Calculations on a 2D sheet of W2MoS5Se (uniaxial Δa/a_0 = +1% at fixed transverse dimensions, with a the shortest lattice vector) with HSE06@PBE (remark: doubtful) yield an E_vac − E_VBM of 5.97 eV.